hexagonal AuCu$_{2}$ (P6$_{3}$/mmc, no. 194), Ag$_{Au}$ center, doped with 25% silver by PBEsol => electronic density of states near the Fermi level (within about 0.4 eV) 0.320 states/eV per atom
rhombohedral HfTeHI (R3m, no. 160) by r2SCAN+D3(BJ) => a 3.743 Å, cell parameter along the c axis 22.39 Å
B-V$_{2}$O$_{5}$ (C2/c, no. 15), Ru$_{V}$ center, substituted fraction x = 1/8 by BLYP => total magnetic moment per cell 3 μB, largest local spin magnetic moment μ$_{spin}$ 1.487 μB
VIr6Rh (P4/mmm), Nb substituting for V, 1 in 4 by r2SCAN => energy of substitution -0.22 eV
orthorhombic Ta$_{6}$Mo$_{5}$Co (Immm, no. 71), C$_{i}^{0}$ center, 24-atom supercell, elemental reference states by LDA (remark: doubtful: it includes the strain energy of another functional's geometry) => defect formation enthalpy ΔH$_{f}$ -0.31 eV
rhombohedral Mg$_{2}$LaZn$_{2}$Sn$_{2}$ (R$\bar{3}$m, no. 166) by MACE-MPA-0 (machine-learned potential) => frequency of the lowest Γ-point optical mode (negative values denote imaginary frequencies) 61.30 1/cm
cubic BaSrZrTaO$_{6}$ (F$\bar{4}$3m, no. 216) by HSE06 => electronic density of states near the Fermi level (within about 0.4 eV) 0.170 states/eV per atom, Hill shear modulus 89.29 GPa, Young's modulus E in the Hill approximation 230.1 GPa, max. Γ phonon freq. (computed cell) 795.1 1/cm, ν (Hill average) 0.288, polycrystalline longitudinal sound velocity 6.504 km/s
Hf$_{3}$S$_{2}$SeTe$_{3}$, two-dimensional (2D) nanosheet by HSE06 (remark: doubtful) => IP 5.13 eV
magnesium copper oxide (MgCuO2) (Cmme), neutral V_{Cu} defect, 32-atom simulation cell by PBEsol => electronic density of states near the Fermi level (within about 0.4 eV) 0.313 states/eV per atom
MgGa2 (P63/mmc), (0001) surface, 10.2 Å film by r2SCAN+SOC => surface formation energy 1.40 J m⁻²
orthorhombic CaYZn$_{4}$ (Immm, no. 71), (100) surface plane, 4.4 Å slab by r2SCAN => electronic density of states near the Fermi level (within about 0.2 eV) 0.913 states/eV per atom
Cd3STe2 (P3m1), neutral Cd vacancy (site 4 of 6), 48-atom cell by r2SCAN => mean outward displacement of first-shell atoms from the defect site -0.275 Å, maximum host-atom displacement 0.283 Å
tetragonal PdGa$_{4}$Al (I4/mcm, no. 140), Cd$_{Al}$ center, doped with 12.5% cadmium by r2SCAN => electronic density of states near the Fermi level (within about 0.4 eV) 0.243 states/eV per atom
TaMo2 (P-3m1), neutral Mo vacancy (next to 8 Mo), 36-atom cell, Mo-rich by PET-MAD-S 1.6 (machine-learned potential) => defect formation enthalpy ΔH$_{f}$ 4.48 eV
orthorhombic HfTa$_{5}$Mn$_{6}$ (Cmmm, no. 65), (010) surface plane, 19.4 Å slab by optPBE-vdW => total magnetic moment per atom 0.13 μB/atom
NbNi2 (Cmcm) by r2SCAN (remark: doubtful: it includes the strain energy of another functional's geometry) => ΔE$_{f}$ -0.24 eV per atom
TiAlN (I-4m2), (100) surface, 6.2 Å film by PBEsol => surface formation energy 1.24 J m⁻²
In2Al5P3As4 (R3m) by HSE12 => calculated largest energy gap near the Fermi level 2.166 eV, calculated HOMO-LUMO gap 2.166 eV
monoclinic SnPtSSe$_{3}$ (Cm, no. 8), two-dimensional (2D) nanosheet, thickness of 2 layers by r2SCAN+D3(BJ) (remark: doubtful) => IP 5.96 eV
rhombohedral Ti$_{4}$TaV$_{3}$C$_{4}$ (R3m, no. 160), Mg$_{Ti}$ center (site 2 of 2), substituted fraction x = 1/8 by r2SCAN => energy of substitution 1.82 eV
RuRh2Co2Al5 (P2/m) by r2SCAN => atomic volume 12.5 Å^3/atom
cubic Mg$_{2}$RuH$_{6}$ (Fm$\bar{3}$m, no. 225), (111) surface plane, 3.8 Å slab by PET-MAD-S 1.6 (machine-learned potential) => surface formation energy 0.51 J m⁻²
KCuO$_{2}$, film with its surfaces parallel to the (100) planes, roughly 9 Å in thickness, outermost K sites occupied by Cs by PBEsol => calculated direct band gap 0.987 eV
orthorhombic Al$_{2}$B$_{3}$N$_{5}$ (Imm2, no. 44), Ga$_{B}$ center (site 2 of 2), doped with 16.7% gallium by HSE06 => a 2.831 Å, length of lattice vector b 14.21 Å, cell parameter along the c axis 4.002 Å, mean dopant-site bond length (CN = 4) 1.888 Å, volumetric strain based on volume per atom 7.435 %